Computed values

crystal & symmetry & case & method & remark & result \\
\hline
SSc₂Te & R3m, no. 160 & +2% (112̄0) biaxial strain, out-of-plane dimension fixed & PET-OMat-S (machine-learned potential) & - & strain energy 10.50 meV/atom; mean biaxial stress (tension positive) 3.669 GPa \\
TaTi5C3N3 & P4mm & - & GGA-PBEsol & - & N(E) within ~0.4 eV of EF 0.326 states/eV per atom; G_Hill 208.1 GPa; modulus of elasticity (Hill average) 505.6 GPa; c11 556.1 GPa; c12 197.0 GPa; c13 132.7 GPa \\
Ca3PF3 & P21/m & - & r2SCAN+D3(BJ)-ATM & - & volume per atom 20.4 Å^3/atom \\
AgBaGa₃ & I4mm, no. 107 & +2.4% (001) biaxial strain, out-of-plane dimension fixed & r2SCAN meta-GGA & without LO-TO splitting & highest optical phonon frequency at Γ 153 cm^-1 \\